GGA-PBEsol run on GaSe, sheet finished: cell parameter a = 3.752 Å, nearest-neighbor distance averaged over all atoms = 2.455 Å, out-of-plane distance between the outermost atoms = 4.810 Å, shortest Se–neighbor distance in the first coordination shell = 2.469 Å, maximum distance from Se to its first-shell neighbors = 2.469 Å
PET-MAD-S 1.6 (machine-learned potential) run on SnGeO4 (#65), biaxial ε_∥ = -0.5%, (001) plane finished: softest optical mode frequency at q = 0 (negative if unstable) = 134.2 cm⁻¹